DFT results

formula	symmetry	method	HSE06 band gap reduction due to spin-orbit coupling [eV]
SrSn2As2 (strontium tin arsenide)	No. 166	HSE06 with spin-orbit coupling	0.00